Calculations on As3AlN3Sb (Cm) with PET-MAD-S 1.6 (machine-learned potential) yield a volume of 17.4 Å³ per atom.